PBEsol run on orthorhombic MnSc3C3 in Cmcm, no. 63, (001) slab, 4.7 Å film finished: D(E) averaged from about 0.2 eV below to about 0.2 eV above EF = 0.736 states/eV per atom
HSE06 run on rhombohedral Al2CuAg2 in R-3m, no. 166, (10-11) slab, 9.9 Å film finished: D(E) averaged from about 0.2 eV below to about 0.2 eV above EF = 0.279 states/eV per atom
r2SCAN run on BaPtBi3 in Pmn21, (010) surface, 19.6 Å film finished: D(E) averaged from about 0.2 eV below to about 0.2 eV above EF = 0.426 states/eV per atom
PBEsol+D3(BJ) run on monoclinic AgCaSr in C2/m, no. 12, (001) slab, 21.7 Å film finished: D(E) averaged from about 0.2 eV below to about 0.2 eV above EF = 0.802 states/eV per atom
LDA run on cubic ZnNiY2 in Fm-3m, no. 225, (110) slab, 12.1 Å film finished: D(E) averaged from about 0.2 eV below to about 0.2 eV above EF = 0.716 states/eV per atom
HSE06 run on Pt2B, (10-11) film, about 10 Å thick, with Pd for the outermost Pt finished: D(E) averaged from about 0.2 eV below to about 0.2 eV above EF = 0.238 states/eV per atom
r2SCAN+D3(BJ)+SOC run on tetragonal Cu2Au3 in I4/mmm, no. 139 finished: D(E) averaged from about 0.2 eV below to about 0.2 eV above EF = 0.302 states/eV per atom
PBEsol run on ScNiSn in F-43m, (110) surface, 10.8 Å film finished: D(E) averaged from about 0.2 eV below to about 0.2 eV above EF = 0.733 states/eV per atom
PBEsol run on orthorhombic MoNb3CN2 in Immm, no. 71, (100) slab, 10.9 Å film finished: D(E) averaged from about 0.2 eV below to about 0.2 eV above EF = 0.413 states/eV per atom
BLYP run on LaAu2, (110) film, about 8 Å thick, with Ag for the outermost Au finished: D(E) averaged from about 0.2 eV below to about 0.2 eV above EF = 0.825 states/eV per atom
MS1 run on tetragonal Al2InIr3 in P4/mmm, no. 123, (110) slab, 10.5 Å film finished: D(E) averaged from about 0.2 eV below to about 0.2 eV above EF = 0.438 states/eV per atom
r2SCAN run on TaCo2Ni, (100) film, about 9 Å thick, with Ru for the outermost Co finished: D(E) averaged from about 0.2 eV below to about 0.2 eV above EF = 0.758 states/eV per atom, spin polarization near EF = -34.64 %, maximum site-projected spin moment = 1.658 μ_B
mBEEF run on TaPt5 in C2/m, (010) surface, 7.8 Å film finished: D(E) averaged from about 0.2 eV below to about 0.2 eV above EF = 0.708 states/eV per atom
PBEsol run on trigonal Co5Fe in P-3m1, no. 164, (10-10) slab, 6.8 Å film (remark: doubtful: the cells may differ in a second way, such as a distortion that only some of them made, so their differences needn't come from the stated change) finished: D(E) averaged from about 0.2 eV below to about 0.2 eV above EF = 1.095 states/eV per atom, spin polarization near EF = -61.62 %, maximum site-projected spin moment = 2.446 μ_B
vdW-DF3-opt1 run on Ba6Mg2In in Fmmm, (110) surface, 11.2 Å film finished: D(E) averaged from about 0.2 eV below to about 0.2 eV above EF = 1.139 states/eV per atom
vdW-DF2 run on tetragonal GaCoMo in I4mm, no. 107 finished: D(E) averaged from about 0.2 eV below to about 0.2 eV above EF = 0.647 states/eV per atom, average Fermi velocity = 2.903 10⁵ m/s, spin polarization near EF = 29.18 %, maximum site-projected spin moment = 0.334 μ_B
r2SCAN+SOC run on tetragonal Al3CuPd4 in P4/mmm, no. 123 (remark: doubtful) finished: D(E) averaged from about 0.2 eV below to about 0.2 eV above EF = 0.294 states/eV per atom
PBEsol run on LaCoPdP2, (110) film, about 8 Å thick ({100} on the underlying tetragonal axes), with Ru for the outermost Co finished: D(E) averaged from about 0.2 eV below to about 0.2 eV above EF = 0.687 states/eV per atom
vdW-DF3-opt1 run on orthorhombic Pt3Nb2 in Immm, no. 71, (001) slab, 21.2 Å film finished: D(E) averaged from about 0.2 eV below to about 0.2 eV above EF = 0.914 states/eV per atom
PBEsol run on Mn2Hg5, (100) film, about 10 Å thick, with Ag for the outermost Hg finished: D(E) averaged from about 0.2 eV below to about 0.2 eV above EF = 0.594 states/eV per atom, spin polarization near EF = -34.01 %, maximum site-projected spin moment = 3.958 μ_B
r2SCAN run on cubic AuSn in Pm-3m, no. 221, (110) slab, 12.3 Å film finished: D(E) averaged from about 0.2 eV below to about 0.2 eV above EF = 0.397 states/eV per atom
vdW-DF-cx run on SrLa5Ag6, (010) film, about 8 Å thick ({110} on the underlying cubic axes), with Au for the outermost Ag finished: D(E) averaged from about 0.2 eV below to about 0.2 eV above EF = 0.980 states/eV per atom
HSE06 run on hexagonal IrSc6Sb2 in P-62m, no. 189 finished: D(E) averaged from about 0.2 eV below to about 0.2 eV above EF = 0.820 states/eV per atom
PBEsol run on trigonal Cu7Pd2 in P-31m, no. 162 finished: D(E) averaged from about 0.2 eV below to about 0.2 eV above EF = 0.374 states/eV per atom, GH = 56.32 GPa, Young's modulus E in the Hill approximation = 152.6 GPa, c11 = 266.5 GPa, c12 = 136.8 GPa, c13 = 120.2 GPa
HSE06 run on orthorhombic Al4CuAg2 in Imm2, no. 44, (010) slab, 9.6 Å film (remark: doubtful) finished: D(E) averaged from about 0.2 eV below to about 0.2 eV above EF = 0.292 states/eV per atom
WC run on trigonal Cu5Ni in P-3m1, no. 164 finished: D(E) averaged from about 0.2 eV below to about 0.2 eV above EF = 0.454 states/eV per atom, maximum site-projected spin moment = 0.000 μ_B
PBEsol run on orthorhombic Ni5MgP2 in Immm, no. 71 finished: D(E) averaged from about 0.2 eV below to about 0.2 eV above EF = 0.589 states/eV per atom, GH = 66.23 GPa, Young's modulus E in the Hill approximation = 175.2 GPa, Poisson's ratio from the Hill-averaged bulk and shear moduli = 0.323, longitudinal sound velocity vl (polycrystalline) = 6.207 km s⁻¹, transverse wave speed cT in a polycrystalline solid = 3.175 km s⁻¹
optB88-vdW run on trigonal AgPt2 in P-3m1, no. 164, (0001) slab, 14.0 Å film finished: D(E) averaged from about 0.2 eV below to about 0.2 eV above EF = 0.959 states/eV per atom
HSE06 run on orthorhombic W3TiN4 in Imm2, no. 44 finished: D(E) averaged from about 0.2 eV below to about 0.2 eV above EF = 0.324 states/eV per atom
r2SCAN run on InTi3, (001)-oriented film, about 10 Å thick ({10-10} on the underlying hexagonal axes), with Al for the outermost In finished: D(E) averaged from about 0.2 eV below to about 0.2 eV above EF = 1.034 states/eV per atom
r2SCAN+SOC run on tetragonal Zn5Hf4Ca in P4/mmm, no. 123, (110) slab, 9.4 Å film finished: D(E) averaged from about 0.2 eV below to about 0.2 eV above EF = 0.683 states/eV per atom
BEEF-vdW run on tetragonal Ga3Ti2 in P4/m, no. 83, (110) slab, 13.2 Å film finished: D(E) averaged from about 0.2 eV below to about 0.2 eV above EF = 0.762 states/eV per atom